DFT results

formula & case & functional & remark & energy change on moving the solute from a substitutional site in bulk Al to the segregation site [eV] \\
\hline
gallium impurity at the CSL Σ3 (112)[1-10] symmetric tilt boundary in face-centred cubic aluminum & solute on the roomiest Al site, 0.78 nm² of boundary per solute atom & r2SCAN & this method missed its lab check & -0.16 \\